Simulation summary

alpha-As$_2$Te$_3$, substitutional Cr impurity at the Te site (site 3 of 3), 1 out of 18 by PBEsol+SOC (remark: doubtful: the moment doesn't fit the electron count, so bands are partly filled on this k-mesh) -> total magnetic moment per cell 2.997 μ_B, highest spin moment of any atom 3.160 μ_B, magnitude of the largest atomic orbital magnetic moment 0.021 μ_B
β-FeSi$_2$, substitutional Co impurity at the Si site (site 1 of 2), 1 out of 16 by r²SCAN -> total magnetic moment per cell 5 μ_B, highest spin moment of any atom 1.804 μ_B
MnBiVO$_5$ (#1), substitutional Hf impurity at the vanadium site, 1 out of 4 by r²SCAN -> total magnetic moment per cell 1 μ_B, highest spin moment of any atom 4.247 μ_B
4H-ZnS, substitutional Sb impurity at the Zn site (site 2 of 2), x_Sb = 6.25% by LDA -> total magnetic moment per cell 0.936 μ_B, highest spin moment of any atom 0.213 μ_B
cubic CaF$_2$, substitutional W impurity at the Ca site, 1 out of 8 by r²SCAN+D3(BJ)-ATM -> total magnetic moment per cell 4 μ_B, highest spin moment of any atom 2.349 μ_B
IrMnO$_4$ (#109), neutral Ir on the Mn site, supercell size: 24 atoms by r²SCAN -> total magnetic moment per cell 1.959 μ_B, highest spin moment of any atom 2.554 μ_B
K2NaSbCl6 (R3), neutral Cl interstitial, 30-atom cell by GGA-PBEsol -> total magnetic moment per cell 1 μ_B, highest spin moment of any atom 0.193 μ_B
ScInAlN$_3$ (#156), neutral vacant N site (next to 3 In and 1 Sc), supercell size: 48 atoms by r²SCAN (remark: doubtful: two programs disagree under PBEsol) -> total magnetic moment per cell 1 μ_B